DFT results

| formula | space group | functional | result |
|---|---|---|---|
| Ag2 I4 Po1 | I4/m | r²SCAN+SOC | valence spin splitting 0.00 meV; valence spin splitting coefficient α 0.00 eV Å; conduction spin splitting 0.00 meV; conduction spin splitting coefficient α 0.00 eV Å |
| K2 Pa1 S4 Tl1 | P2/m | r²SCAN+SOC | valence spin splitting 0.00 meV; valence spin splitting coefficient α 0.00 eV Å; conduction spin splitting 0.00 meV; conduction spin splitting coefficient α 0.00 eV Å |
| Ba1 S2 Zn1 | Pnma | r²SCAN+SOC | valence spin splitting 0.00 meV; valence spin splitting coefficient α 0.00 eV Å; conduction spin splitting 0.00 meV; conduction spin splitting coefficient α 0.00 eV Å |
| Cs1 F6 Ga1 Sr1 | P312 | r²SCAN+SOC | valence spin splitting 0.00 meV; conduction spin splitting 0.00 meV |
| Ba3 Cl4 F4 Sr1 | P4mm | r²SCAN+SOC | valence spin splitting 0.00 meV; conduction spin splitting 0.00 meV |
| C10H15Cl | P-1 | r²SCAN+SOC | valence spin splitting 0.00 meV; valence spin splitting coefficient α 0.00 eV Å; conduction spin splitting 0.00 meV; conduction spin splitting coefficient α 0.00 eV Å |
| Al2 Ca1 P4 Sr2 | C2/m | r²SCAN+SOC | valence spin splitting 0.00 meV; valence spin splitting coefficient α 0.00 eV Å; conduction spin splitting 0.00 meV; conduction spin splitting coefficient α 0.00 eV Å |
| Au1 Cu2 P1 Se4 | I-42m | r²SCAN+SOC | valence spin splitting 10 meV; valence spin splitting coefficient α 0.29 eV Å; conduction spin splitting 20 meV; conduction spin splitting coefficient α 1.4 eV Å |
| Cu2 Ge1 Se4 Sr1 | I222 | r²SCAN+SOC | valence spin splitting 7 meV; valence spin splitting coefficient α 0.36 eV Å; conduction spin splitting 8 meV; conduction spin splitting coefficient α 0.39 eV Å |
| F5 Hf1 In1 | Immm | r²SCAN+SOC | valence spin splitting 0.00 meV; valence spin splitting coefficient α 0.00 eV Å; conduction spin splitting 0.00 meV; conduction spin splitting coefficient α 0.00 eV Å |
| MgPdPt2O6 | Cmmm | r²SCAN+SOC | valence spin splitting 0.00 meV; valence spin splitting coefficient α 0.00 eV Å; conduction spin splitting 0.00 meV; conduction spin splitting coefficient α 0.00 eV Å |
| ordered W0.5Mo0.5Se2 | P-6m2 | r²SCAN+SOC | valence spin splitting 0.00 meV; conduction spin splitting 76 meV |
| BaLu2O4 | Pnma | r²SCAN+SOC | valence spin splitting 0.00 meV; valence spin splitting coefficient α 0.00 eV Å; conduction spin splitting 0.00 meV; conduction spin splitting coefficient α 0.00 eV Å |
| Ac2 C1 O5 | Cmcm | r²SCAN+SOC | valence spin splitting 0.00 meV; valence spin splitting coefficient α 0.00 eV Å; conduction spin splitting 0.00 meV; conduction spin splitting coefficient α 0.00 eV Å |
| Br6 Fr2 Zr1 | Fm-3m | r²SCAN+SOC | valence spin splitting 0.00 meV; valence spin splitting coefficient α 0.00 eV Å; conduction spin splitting 0.00 meV; conduction spin splitting coefficient α 0.00 eV Å |
| K1 Na1 S2 Zn1 | C2/c | r²SCAN+SOC | valence spin splitting 0.00 meV; valence spin splitting coefficient α 0.00 eV Å; conduction spin splitting 0.00 meV; conduction spin splitting coefficient α 0.00 eV Å |
| As2 Co1 Hf2 Rh1 | Pm | r²SCAN+SOC | valence spin splitting 3 meV; valence spin splitting coefficient α 0.08 eV Å; conduction spin splitting 1 meV |
| C3H7N4Cl | C2/c | r²SCAN+SOC | valence spin splitting 0.00 meV; valence spin splitting coefficient α 0.00 eV Å; conduction spin splitting 0.00 meV; conduction spin splitting coefficient α 0.00 eV Å |
| K3NaTe4 | Immm | r²SCAN+SOC | valence spin splitting 0.00 meV; valence spin splitting coefficient α 0.00 eV Å; conduction spin splitting 0.00 meV; conduction spin splitting coefficient α 0.00 eV Å |
| Ac1 F6 H2 Rb1 | C2/c | r²SCAN+SOC | valence spin splitting 0.00 meV; valence spin splitting coefficient α 0.00 eV Å; conduction spin splitting 0.00 meV; conduction spin splitting coefficient α 0.00 eV Å |
| C9H14N2O2 | P-1 | r²SCAN+SOC | valence spin splitting 0.00 meV; valence spin splitting coefficient α 0.00 eV Å; conduction spin splitting 0.00 meV; conduction spin splitting coefficient α 0.00 eV Å |
| C5H6N2O5 | P-1 | r²SCAN+SOC | valence spin splitting 0.00 meV; valence spin splitting coefficient α 0.00 eV Å; conduction spin splitting 0.00 meV; conduction spin splitting coefficient α 0.00 eV Å |
| Bi3 Br2 K1 O4 | Amm2 | r²SCAN+SOC | valence spin splitting 27 meV; conduction spin splitting 290 meV; conduction spin splitting coefficient α 1.6 eV Å |
| Na4TlY3O8 | R-3m | r²SCAN+SOC | valence spin splitting 0.00 meV; valence spin splitting coefficient α 0.00 eV Å; conduction spin splitting 0.00 meV; conduction spin splitting coefficient α 0.00 eV Å |
| K5GaO4 | Pmmn | r²SCAN+SOC | valence spin splitting 0.00 meV; valence spin splitting coefficient α 0.00 eV Å; conduction spin splitting 0.00 meV; conduction spin splitting coefficient α 0.00 eV Å |
| La2 O3 | R-3c | r²SCAN+SOC | valence spin splitting 0.00 meV; valence spin splitting coefficient α 0.00 eV Å; conduction spin splitting 0.00 meV; conduction spin splitting coefficient α 0.00 eV Å |
| Br6 Cs3 In1 | P42/m | r²SCAN+SOC | valence spin splitting 0.00 meV; valence spin splitting coefficient α 0.00 eV Å; conduction spin splitting 0.00 meV; conduction spin splitting coefficient α 0.00 eV Å |
| As2 Pd1 Sr3 | Pnma | r²SCAN+SOC | valence spin splitting 0.00 meV; valence spin splitting coefficient α 0.00 eV Å; conduction spin splitting 0.00 meV; conduction spin splitting coefficient α 0.00 eV Å |
| C4H4CdCl2N6 | C2/c | r²SCAN+SOC | valence spin splitting 0.00 meV; valence spin splitting coefficient α 0.00 eV Å; conduction spin splitting 0.00 meV; conduction spin splitting coefficient α 0.00 eV Å |
| C19H20Ru | P-1 | r²SCAN+SOC | valence spin splitting 0.00 meV; valence spin splitting coefficient α 0.00 eV Å; conduction spin splitting 0.00 meV; conduction spin splitting coefficient α 0.00 eV Å |
| As1 Mg3 P1 | P21/m | r²SCAN+SOC | valence spin splitting 0.00 meV; valence spin splitting coefficient α 0.00 eV Å; conduction spin splitting 0.00 meV; conduction spin splitting coefficient α 0.00 eV Å |
| C2H8NO2P | P21/c | r²SCAN+SOC | valence spin splitting 0.00 meV; valence spin splitting coefficient α 0.00 eV Å; conduction spin splitting 0.00 meV; conduction spin splitting coefficient α 0.00 eV Å |